Calculated properties

compound, symmetry, case, functional, remark, result
TiN, Fm-3m, "decohesion between adjacent (110) planes, 4.23 Å × 5.98 Å simulation cell, separated along a stepped cut", PBEsol on rescaled r2SCAN geometries, not checked against measurements; may be of another magnetic state, "relaxed work of separation (both faces together, for the lowest structure found in r2SCAN) 4.62 J/m²"
Mo(100) with one Mo atom 3.0 Å below the surface replaced by Ge, -, -, rev-vdW-DF2, this method missed its lab check on pure metals, "substitution energy (Ge taken from solid Ge, Mo returned to solid Mo) -0.05 eV; segregation energy (from the like site 4.6 Å deep, negative if this site is favored) -0.48 eV"
an isolated pair of neutral Os and Bi atoms, -, "lowest electronic state found, spin-unrestricted", scalar-relativistic CCSD(T), unlike r2SCAN's, net number of unpaired spins (0.45 Å apart) 3
reaction Ru(PF3)5(g) + 15/2 N2H4(g) → Ru(s) + 15/2 N2(g) + 5 PH3(g) + 15 HF(g), -, -, CCSD(T) with measured sublimation enthalpies, -, reaction enthalpy at 298 K 1.68 eV
the gas-phase reaction SiEtCl3 → SiEtCl2 + Cl, -, -, a collision-limit estimate on r2SCAN-D4//PBE0-D3(BJ), not checked against measurements, log10 of an upper bound on the high-pressure rate constant in s⁻¹ (200 °C) -33.0; log10 of an upper bound on the high-pressure rate constant in s⁻¹ (300 °C) -24.3; log10 of an upper bound on the high-pressure rate constant in s⁻¹ (400 °C) -18.1
adsorbed layer of O atoms on Hf/N-terminated HfN(100), -, lateral cell area: 1.03 nm², optB88-vdW//rev-vdW-DF2, "not checked against measurements; the surface itself rearranges; at best metastable in rev-vdW-DF2; the program warned about an electronic state; may be far too high, as forms that rebuild the surface were set aside", "mean formation energy per adsorbate (5.8 per nm², against O2(g)) -3.95 eV; mean formation energy per adsorbate (6.8 per nm², against O2(g)) -3.77 eV"
"MFM capacitor at 0 V (ferroelectric: tetragonal P4mm BaTiO3 (001), both electrodes: Pt (001))", -, "21 cation planes thick, ending in BaO, fcc Pt strained to fit the film, abrupt single-domain model, planes counted from the interface that the polarization points away from", r2SCAN+rVV10, not checked against measurements, out-of-plane polar cation-anion offset in cation plane 13 0.15 Å; out-of-plane polar cation-anion offset in cation plane 14 0.16 Å; out-of-plane polar cation-anion offset in cation plane 15 0.15 Å; out-of-plane polar cation-anion offset in cation plane 16 0.16 Å; out-of-plane polar cation-anion offset in cation plane 17 0.15 Å; out-of-plane polar cation-anion offset in cation plane 18 0.15 Å
TiN(001)/a-ZrO2/TiN(001) stack, -, O atom (bonded to 4 Zr at 2.05 to 2.50 Å; 4.4 Å into the amorphous ZrO2 from the electrode's outer plane) in a stack, PBEsol ΔSCF on r2SCAN geometries, "atoms' shifts narrowly missed their lab check; one small model of the interface; the stack has a lower, rebuilt form; the oxide's binding energies are probably too high", "core-level O 1s binding energy (from the Fermi level, calibrated to one measured line) 530.57 eV"
gaseous OsO4, -, name: osmium tetroxide, CCSD(T)//ωB97X-D3(BJ), not checked against measurements; spin-contaminated, adiabatic ionization energy 12.49 eV
amorphous InGaZnO4, -, "O atom (bonded to 2 In, 1 Ga and 1 Zn at 1.88 to 2.17 Å), defect-free, quenched sample 1", r2SCAN, "such values missed their lab check; a learned potential made the glass; the sign means little, as η is near 1", quadrupole coupling C_Q of ¹⁷O -1.84 MHz; field-gradient asymmetry η 0.98
"loss of one H atom from adsorbed PH2 to the Co/Si-terminated CoSi(100) surface, leaving PH* and H*", -, -, harmonic transition-state theory on r2SCAN+rVV10//rev-vdW-DF2, the same calculation in rev-vdW-DF2 missed its lab check on barriers; the slab's lower magnetic state isn't used, "log10 of the forward rate constant in s⁻¹ (200 °C) 9.9; log10 of the forward rate constant in s⁻¹ (300 °C) 10.5; log10 of the forward rate constant in s⁻¹ (400 °C) 11.0; log10 of the backward rate constant in s⁻¹ (300 °C, per site at unit coverages) 8.5"
aqueous cleavage of the Si-Si bond of Si(OSiH3)3-SiH3 (a cluster model of silicon under its native oxide) by F⁻, -, "with 3 extra explicit water molecules and 1 M etchant, via an associative route", ωB97M-V/C-PCM//B3LYP-D4, "this method missed its lab check; in ωB97M-V/SMD it lies below a neighboring minimum, so is no barrier from that side", "Gibbs energy of the first transition state relative to the separated reactants (Si-F forms, 25 °C) 37.2 kJ/mol"
isolated system of one neutral krypton atom and one neutral zirconium atom, -, "lowest electronic state found, head-on collision, vs. center-of-mass energy", scalar-relativistic r2SCAN, not checked against measurements; r2SCAN's free Zr atom has a configuration that isn't the lowest in CCSD(T), distance of closest approach (at 1 eV) 2.383 Å; distance of closest approach (at 3 eV) 2.122 Å; distance of closest approach (at 10 eV) 1.801 Å; distance of closest approach (at 30 eV) 1.498 Å; distance of closest approach (at 100 eV) 1.176 Å
single Rh atom on freestanding pristine monolayer 1T-PtS2, -, -, r2SCAN+rVV10, this method missed its lab check; may not be converged, energy relative to the free atom (at the transition state for passing through) -0.65 eV; energy relative to bulk Rh (at the transition state for passing through) 5.13 eV
wurtzite AlN with Er on 8.33% of the cation sites, -, "stress-free, one quasi-random Al44Er4N48 cell", HSE06, -, static permittivity perpendicular to c (at fixed strain) 8.26; static permittivity along c (at fixed strain) 10.09
α-cristobalite SiO2(101) with 4.9 single silanols per nm², -, "etch step (*NH)3SiF + HF(g) → (*NH)2SiF2 + *NH2 (HF breaking the Si-N back bond; NH in place of three of the site's O neighbours), 1.63 nm² cell", rev-vdW-DF2//r2SCAN+rVV10, not checked against measurements, "adsorption energy before reaction (negative if bound) -0.62 eV; reaction energy (from the separated reactants to the product) -0.39 eV; reaction energy (from the separated reactants to the product, at the best site found) -0.62 eV"
the reaction SiH3Br* → SiH2Br* + H* on Si-terminated tetragonal WSi2(112), -, -, harmonic transition-state theory on rev-vdW-DF2, this method missed its lab check on barriers, "log10 of the forward rate constant in s⁻¹ (200 °C) 7.1; log10 of the forward rate constant in s⁻¹ (300 °C) 7.8; log10 of the forward rate constant in s⁻¹ (400 °C) 8.3; log10 of the backward rate constant in s⁻¹ (300 °C, per site at unit coverages) -1.8; log10 of the reaction probability per collision from the gas (300 °C) -4.3"
the gas-phase ion-pair formation e⁻ + BMe(NEtMe) → BMe⁺ + NEtMe⁻ + e⁻, -, -, CCSD(T)//ωB97X-D3(BJ), not checked against measurements, thermochemical threshold energy at 0 K 12.27 eV
short-circuited SrVO3(001)/HfO2(001)/SrVO3(001) capacitor with a polar Pca2_1 film and VO2-terminated electrodes, -, "8 cation planes thick, cubic perovskite SrVO3 strained to fit the film, abrupt single-domain model, polarization counted from cubic fluorite", LDA on r2SCAN+rVV10 geometries, the same calculation in r2SCAN+rVV10 missed its lab check; the electrode is strained by up to 7.2%; an electrode reconstructed; sensitive to spin; includes any change in the interface's bonding, change in the electron barrier on polarization switching (pointing away from the electrode minus toward it) -0.56 eV
"In-Ga-Zn oxide (amorphous, 4:2:3 metal atomic ratio)", -, "O atom (bonded to 1 Ga and 2 Zn at 1.78 to 1.97 Å), sample 5, generated by quenching, no defect introduced", r2SCAN with semicore states, "such values missed their lab check; a learned potential made the glass; the sign means little, as η is near 1", quadrupole coupling C_Q of ¹⁷O 3.89 MHz
RuO(OH)* dissociation to RuO* + OH* over the Ru/Si-terminated CsCl-type RuSi(110) slab, -, -, r2SCAN+rVV10//rev-vdW-DF2, this method puts whole depositions too far uphill, reaction energy (each species adsorbed separately) 0.51 eV
TiSi, Pnma, Si on Ti's site, PBEsol + defect scattering theory, "not checked against measurements; only the initial slope, as a whole at.% may add far less", residual resistivity in the dilute limit (averaged over directions) 74.9 μΩ cm per at.%
the reaction 2 Al(C2H5)3(g) + 1/2 [NiCl2]2(g) → Ni(s) + 2 Al(C2H5)2Cl(g) + C2H4(g) + C2H6(g), -, -, ωB97M-V with measured sublimation enthalpies, this method missed its lab check, reaction enthalpy at 298 K -2.87 eV
PrAlO3, R-3c, -, LDA, -, static dielectric constant (at 0 K) 22.7